Calculated properties

compound	method	remark	result
a single In adatom at a close-packed step of Rh(100)	RPBE	the same calculation in r2SCAN+rVV10 missed its lab check on barriers	energy barrier for adatom hops across the upper terrace 0.403 eV; ledge diffusion barrier, hopping at the foot of the step 0.317 eV; barrier for adatom descent by rolling over the step edge, from the upper-edge site 0.580 eV; Ehrlich-Schwoebel (ES) barrier, hopping mechanism, as descent saddle minus terrace saddle 0.242 eV
Ag adatom at a close-packed Ni(100) step	RPBE	the same calculation in r2SCAN+rVV10 missed its lab check on barriers	energy barrier for adatom hops across the upper terrace 0.315 eV; ledge diffusion barrier, hopping at the foot of the step 0.162 eV; barrier for adatom descent by rolling over the step edge, from the upper-edge site 0.482 eV; Ehrlich-Schwoebel (ES) barrier, hopping mechanism, as descent saddle minus terrace saddle 0.155 eV; downhill exchange barrier at the step, from the upper edge 1.049 eV; ES barrier for descent by exchange, E<sub>saddle</sub>(step) − E<sub>saddle</sub>(terrace) 0.723 eV
single Zr adatom at a triangular-microfacet step edge (B step) on the (0001) face of Ti	GGA-PBEsol	the same calculation in r2SCAN+rVV10 missed its lab check on barriers	energy barrier for adatom hops across the upper terrace 0.077 eV; ledge diffusion barrier, hopping at the foot of the step 0.404 eV; barrier for adatom descent by rolling over the step edge, from the upper-edge site 1.490 eV; Ehrlich-Schwoebel (ES) barrier, hopping mechanism, as descent saddle minus terrace saddle 1.409 eV; downhill exchange barrier at the step, from the upper edge 0.350 eV; ES barrier for descent by exchange, E<sub>saddle</sub>(step) − E<sub>saddle</sub>(terrace) 0.269 eV
Sb adatom at a close-packed Cu(100) step	r2SCAN+rVV10	this method missed its lab check on barriers	energy barrier for adatom hops across the upper terrace 0.690 eV; ledge diffusion barrier, hopping at the foot of the step 0.305 eV; barrier for adatom descent by rolling over the step edge, from the upper-edge site 1.207 eV; Ehrlich-Schwoebel (ES) barrier, hopping mechanism, as descent saddle minus terrace saddle 0.474 eV; downhill exchange barrier at the step, from the upper edge 0.602 eV; ES barrier for descent by exchange, E<sub>saddle</sub>(step) − E<sub>saddle</sub>(terrace) -0.130 eV
one Sb adatom at the A step of Zn(0001), the step with a square microfacet	RPBE	the same calculation in r2SCAN+rVV10 missed its lab check on barriers	energy barrier for adatom hops across the upper terrace 0.133 eV; ledge diffusion barrier, hopping at the foot of the step 0.493 eV; barrier for adatom descent by rolling over the step edge, from the upper-edge site 0.084 eV; Ehrlich-Schwoebel (ES) barrier, hopping mechanism, as descent saddle minus terrace saddle -0.049 eV; downhill exchange barrier at the step, from the upper edge 0.084 eV; ES barrier for descent by exchange, E<sub>saddle</sub>(step) − E<sub>saddle</sub>(terrace) -0.049 eV
single Au adatom at a triangular-microfacet step edge (B step) on the (111) face of Pt	RPBE	the same calculation in r2SCAN+rVV10 missed its lab check on barriers; the program warned about an electronic state	energy barrier for adatom hops across the upper terrace 0.129 eV; ledge diffusion barrier, hopping at the foot of the step 0.328 eV; barrier for adatom descent by rolling over the step edge, from the upper-edge site 0.219 eV; Ehrlich-Schwoebel (ES) barrier, hopping mechanism, as descent saddle minus terrace saddle -0.089 eV
a single In adatom at a B step (with a triangular microfacet) of Au(111)	GGA-PBEsol	the same calculation in r2SCAN+rVV10 missed its lab check on barriers	energy barrier for adatom hops across the upper terrace 0.083 eV; ledge diffusion barrier, hopping at the foot of the step 0.228 eV; barrier for adatom descent by rolling over the step edge, from the upper-edge site 0.193 eV; Ehrlich-Schwoebel (ES) barrier, hopping mechanism, as descent saddle minus terrace saddle 0.103 eV; downhill exchange barrier at the step, from the upper edge 0.213 eV; ES barrier for descent by exchange, E<sub>saddle</sub>(step) − E<sub>saddle</sub>(terrace) 0.123 eV